Relaxed structures from a DFT study of a Ge dangling bond (backed by three Ge) near the interface of GeO2 on Ge(001)

They can include metastable forms and reference structures, such as a clean host or a free molecule. Learned potentials proposed many of the starting structures, and made any amorphous part.

A reaction's end (Ge124H6O63, charge +1, net moment 1 μB), relaxed in r2SCAN:
193
Lattice="11.3532 0 0 0 11.3532 0 0.4811 -0.3806 28.5721" pbc="T T T"
O 5.009 4.824 0.105
H 4.362 9.269 0.051
O 5.791 0.561 0.584
O 3.161 2.824 0.825
O 8.576 8.227 0.788
H 11.151 5.424 1.017
Ge 7.211 1.366 1.298
Ge 2.028 7.43 1.265
Ge 9.761 9.473 1.298
Ge 1.966 1.646 1.43
Ge 4.282 4.026 1.505
Ge 10.181 4.355 1.514
Ge 3.864 9.16 1.473
Ge 7.45 7.105 1.646
Ge 0.198 8.392 2.648
Ge 8.605 11.19 2.645
Ge 0.176 2.749 2.749
Ge 2.941 5.637 2.742
Ge 3.056 11.171 2.695
Ge 5.918 2.783 2.828
Ge 5.735 8.352 2.852
Ge 8.744 5.589 3.016
Ge 4.49 1.25 4.145
Ge 10.072 1.259 4.081
Ge 1.524 9.875 4.137
Ge 1.552 4.194 4.181
Ge 7.188 9.858 4.158
Ge 7.262 4.165 4.308
Ge 4.399 6.904 4.268
Ge 10.217 7.042 4.252
Ge 3.023 2.721 5.531
Ge 8.711 2.685 5.602
Ge 2.961 8.419 5.578
Ge 8.678 8.454 5.566
Ge 0.115 11.251 5.586
Ge 5.814 5.542 5.71
Ge 0.204 5.583 5.683
Ge 5.854 11.25 5.658
Ge 1.571 1.328 6.961
Ge 10.107 4.135 7.024
Ge 7.274 7.022 7.005
Ge 4.402 9.817 7.01
Ge 10.069 9.843 7.036
Ge 7.286 1.304 7.053
Ge 4.398 4.098 7.061
Ge 1.609 7.002 7.069
Ge 2.979 -0.095 8.4
Ge 0.184 2.727 8.443
Ge 8.674 5.579 8.414
Ge 5.842 8.414 8.445
Ge 8.68 -0.105 8.498
Ge 5.848 2.709 8.469
Ge 3.012 5.559 8.487
Ge 0.145 8.41 8.453
Ge 4.393 1.294 9.847
Ge 7.265 4.175 9.837
Ge 1.589 9.834 9.831
Ge 10.127 1.317 9.88
Ge 1.579 4.136 9.892
Ge 4.45 6.987 9.88
Ge 10.076 6.978 9.859
Ge 7.24 9.827 9.894
Ge 0.198 -0.127 11.286
Ge 5.775 -0.117 11.293
Ge 3.016 2.714 11.314
Ge 8.702 2.787 11.255
Ge 5.853 5.55 11.304
Ge 11.496 5.565 11.29
Ge 3.019 8.436 11.269
Ge 8.664 8.391 11.307
Ge 7.203 1.39 12.578
Ge 1.589 7.006 12.642
Ge 1.627 1.251 12.725
Ge 4.426 4.15 12.737
Ge 10.103 4.159 12.745
Ge 7.237 6.972 12.731
Ge 10.135 9.803 12.684
Ge 4.382 9.833 12.774
Ge 8.627 -0.041 13.896
Ge 11.569 2.685 14.097
Ge 2.969 5.601 14.098
Ge 11.587 8.382 14.141
Ge 5.854 2.72 14.158
Ge 8.682 5.602 14.175
Ge 5.782 8.366 14.162
Ge 2.992 -0.119 14.292
Ge 7.313 9.86 15.321
Ge 10.064 1.243 15.373
Ge 1.627 4.12 15.498
Ge 7.259 4.169 15.572
Ge 4.269 7.023 15.627
Ge 10.181 6.964 15.576
Ge 4.525 1.262 15.663
Ge 1.557 9.773 15.739
Ge 9.163 8.944 16.59
Ge 10.886 10.768 16.741
Ge 8.943 2.875 16.794
Ge 3.332 3.036 16.934
Ge 11.356 5.263 16.913
Ge 5.641 5.463 16.902
Ge 6.031 11.126 16.915
O 10.108 4.079 17.312
Ge 2.953 8.399 17.305
O 4.49 4.255 17.528
H 6.922 0.624 17.817
O 6.374 6.452 18.185
O 8.403 8.822 18.196
O 8.456 2.152 18.337
H 0.586 5.616 18.26
O 10.797 0.161 18.359
O 2.513 2.47 18.395
Ge 4.71 9.723 18.407
O 2.094 7.424 18.586
O 3.961 11.092 19.245
O 10.683 7.493 19.337
O 6.749 3.914 19.561
Ge 9.202 8.391 19.69
O 5.517 8.748 19.658
O 1.109 9.739 19.669
Ge 8.25 3.022 19.834
Ge 6.359 7.219 19.766
Ge 0.962 8.002 19.811
Ge 11.078 10.79 19.919
Ge 2.609 2.96 20.073
O 9.646 4.002 20.168
O 3.857 4.157 20.286
O 1.129 3.775 20.469
O 7.965 7.452 20.465
O 9.722 9.841 20.53
Ge 5.513 4.404 20.725
Ge 3.973 0.23 20.912
O 5.635 6.133 20.945
O 11.499 0.734 20.966
O 2.855 1.553 21.07
O 8.047 1.911 21.163
O 5.603 0.705 21.326
Ge 10.963 3.899 21.312
O 1.253 7.594 21.484
O 3.505 10.218 21.88
Ge 6.577 1.912 22.118
O 10.884 5.438 22.085
O 5.89 3.526 22.191
O 10.694 2.753 22.594
O 5.691 8.411 22.577
Ge 11.229 1.095 22.655
Ge 0.426 6.736 22.785
O 10.038 -0.008 23.238
Ge 4.423 9.495 23.172
O 3.407 2.819 23.592
O 10.45 7.572 23.613
O 1.276 0.966 23.696
O 6.991 1.52 23.748
O 7.709 6.425 23.707
Ge 6.119 7.178 23.776
O 1.703 6.253 23.885
H 3.929 3.527 23.988
O 4.675 6.142 23.962
O 3.224 8.628 24.099
O 5.021 10.828 24.137
Ge 3.188 6.939 24.542
Ge 6.558 0.093 24.647
Ge 2.105 2.224 24.585
Ge 9.245 6.733 24.604
O 7.92 10.346 24.634
Ge 9.519 -0.28 24.893
O 1.007 3.547 24.877
O 10.053 5.253 25.095
O 6.028 8.241 25.181
O 10.485 9.783 25.546
H 9.5 0.97 25.745
O 2.81 1.509 26.017
Ge 11.246 4.311 25.964
O 8.742 7.631 26.038
O 6.406 0.675 26.293
O 3.086 6.715 26.278
Ge 7.098 8.019 26.529
O 1.711 10.168 26.483
O 10.385 3.005 26.775
O 11.791 7.724 26.917
Ge 11.524 9.445 26.877
Ge 2.656 0.144 27.074
O 0.858 5.1 27.207
O 6.389 6.613 27.283
Ge 1.729 6.627 27.408
O 6.912 9.455 27.514
O 4.192 10.767 27.492
O 8.12 4.353 27.638
Ge 5.933 10.932 27.555
Ge 9.359 3.225 28.189
Ge 6.951 5.41 28.425
O 10.804 9.922 28.409
O 1.772 0.651 28.5
O 8.604 1.653 28.505

A reaction's end (Ge124H6O63, charge +1, net moment 1 μB), relaxed in r2SCAN:
193
Lattice="11.3532 0 0 0 11.3532 0 0.4811 -0.3806 28.5721" pbc="T T T"
H 4.357 9.252 0.036
O 5.02 4.803 0.099
O 5.791 0.557 0.578
O 3.169 2.811 0.819
O 8.585 8.217 0.783
H 11.155 5.41 1.007
Ge 7.218 1.355 1.286
Ge 2.033 7.413 1.257
Ge 9.771 9.457 1.302
Ge 1.966 1.634 1.411
Ge 4.29 4.01 1.5
Ge 10.184 4.34 1.502
Ge 3.867 9.143 1.46
Ge 7.458 7.091 1.635
Ge 0.205 8.371 2.646
Ge 8.609 11.177 2.639
Ge 0.18 2.734 2.737
Ge 2.947 5.622 2.734
Ge 3.057 11.156 2.675
Ge 5.926 2.767 2.822
Ge 5.74 8.337 2.838
Ge 8.749 5.573 3.006
Ge 4.493 1.23 4.128
Ge 10.078 1.245 4.071
Ge 7.192 9.841 4.146
Ge 1.531 9.861 4.126
Ge 1.557 4.177 4.168
Ge 10.222 7.022 4.244
Ge 7.268 4.15 4.3
Ge 4.407 6.889 4.257
Ge 3.028 2.702 5.516
Ge 8.717 2.669 5.593
Ge 2.968 8.404 5.567
Ge 8.683 8.437 5.556
Ge 0.121 11.234 5.576
Ge 5.856 11.232 5.645
Ge 5.821 5.526 5.702
Ge 0.21 5.563 5.673
Ge 1.578 1.311 6.949
Ge 7.29 1.285 7.038
Ge 4.404 4.076 7.045
Ge 10.113 4.118 7.014
Ge 7.28 7.006 6.996
Ge 4.409 9.797 7.001
Ge 10.074 9.825 7.024
Ge 1.615 6.985 7.054
Ge 2.986 -0.111 8.389
Ge 0.19 2.709 8.432
Ge 8.681 5.562 8.405
Ge 0.152 8.391 8.439
Ge 5.848 8.394 8.438
Ge 5.855 2.689 8.456
Ge 3.016 5.536 8.468
Ge 8.684 11.229 8.485
Ge 4.403 1.274 9.836
Ge 7.272 4.156 9.825
Ge 10.085 6.961 9.85
Ge 1.594 9.819 9.815
Ge 10.131 1.298 9.865
Ge 1.584 4.12 9.879
Ge 4.454 6.955 9.862
Ge 7.246 9.809 9.885
Ge 8.709 2.766 11.239
Ge 3.024 8.41 11.239
Ge 0.198 -0.146 11.272
Ge 5.785 -0.135 11.287
Ge 3.021 2.696 11.296
Ge 5.86 5.528 11.295
Ge 11.505 5.547 11.281
Ge 8.671 8.37 11.295
Ge 7.218 1.375 12.575
Ge 1.596 6.997 12.629
Ge 1.643 1.226 12.703
Ge 4.433 4.12 12.727
Ge 10.109 4.139 12.734
Ge 7.237 6.957 12.719
Ge 4.396 9.785 12.746
Ge 10.135 9.788 12.674
Ge 8.62 -0.076 13.898
Ge 11.562 2.636 14.077
Ge 3.022 5.626 14.074
Ge 11.586 8.367 14.129
Ge 5.854 2.695 14.165
Ge 8.665 5.572 14.155
Ge 5.815 8.37 14.172
Ge 2.989 -0.186 14.254
Ge 10.054 1.221 15.371
Ge 1.553 4.209 15.407
Ge 7.246 9.932 15.38
Ge 10.126 6.982 15.541
Ge 4.773 0.933 15.558
Ge 7.256 4.15 15.584
Ge 4.274 7.06 15.638
Ge 1.567 9.736 15.736
H 3.779 1.903 16.547
Ge 9.128 8.965 16.56
Ge 10.896 10.747 16.727
Ge 8.954 2.863 16.801
Ge 11.303 5.316 16.884
Ge 5.663 5.501 16.9
Ge 3.111 3.351 17.093
Ge 6.413 0.028 17.196
O 10.127 4.072 17.307
Ge 3.01 8.462 17.351
O 4.526 4.268 17.562
H 0.608 5.663 18.201
O 6.412 6.445 18.199
O 8.406 8.815 18.183
O 10.854 0.161 18.338
O 8.499 2.14 18.349
Ge 4.87 9.803 18.345
O 2.3 2.746 18.515
O 2.125 7.481 18.623
O 3.982 -0.257 19.205
O 10.713 7.545 19.33
O 6.837 3.939 19.595
O 5.512 8.747 19.65
Ge 9.219 8.421 19.677
Ge 8.317 3.006 19.849
Ge 6.385 7.243 19.771
Ge 0.984 8.045 19.843
O 1.129 9.787 19.775
Ge 11.081 10.832 19.925
Ge 2.612 3.02 20.23
O 9.756 3.938 20.166
O 3.947 4.125 20.307
O 7.994 7.474 20.465
O 9.708 9.889 20.504
O 1.238 3.872 20.847
Ge 5.595 4.415 20.756
Ge 3.998 0.218 20.871
O 11.423 0.818 20.958
O 2.844 1.51 21.047
O 5.679 6.146 20.957
O 8.087 1.895 21.173
O 5.615 0.73 21.3
Ge 10.95 3.916 21.438
O 1.243 7.568 21.503
O 3.532 10.211 21.847
Ge 6.61 1.902 22.117
O 5.956 3.53 22.22
O 10.779 5.471 22.167
O 5.707 8.41 22.575
Ge 11.188 1.104 22.671
O 10.611 2.751 22.688
Ge 0.401 6.748 22.814
O 10.049 -0.056 23.244
Ge 4.427 9.489 23.152
O 3.401 2.822 23.552
O 1.265 0.977 23.672
O 7.013 1.488 23.744
O 7.711 6.425 23.716
O 10.451 7.608 23.661
Ge 6.119 7.174 23.774
H 3.929 3.528 23.946
O 4.671 6.139 23.948
O 1.687 6.253 23.9
O 3.22 8.623 24.071
O 5.016 10.821 24.125
Ge 3.184 6.938 24.531
Ge 6.555 0.07 24.643
Ge 2.107 2.227 24.559
Ge 9.242 6.738 24.619
O 7.913 10.318 24.639
Ge 9.508 -0.3 24.897
O 1.025 3.558 24.871
O 10.055 5.26 25.109
O 6.014 8.23 25.184
O 10.461 9.775 25.584
H 9.482 0.967 25.726
O 2.829 1.502 25.979
Ge 11.254 4.31 25.959
O 8.728 7.618 26.058
O 6.401 0.661 26.286
O 3.093 6.723 26.27
Ge 7.082 8.009 26.534
O 1.707 10.177 26.461
O 10.397 2.998 26.764
O 11.801 7.724 26.925
Ge 11.533 9.444 26.888
Ge 2.657 0.15 27.051
O 0.868 5.096 27.203
O 6.373 6.603 27.289
Ge 1.739 6.622 27.401
O 6.899 9.445 27.518
O 4.184 10.769 27.495
O 8.125 4.343 27.622
Ge 5.927 10.925 27.552
Ge 9.364 3.215 28.174
Ge 6.955 5.396 28.416
O 10.837 9.919 28.431
O 1.769 0.671 28.471
O 8.608 1.643 28.491
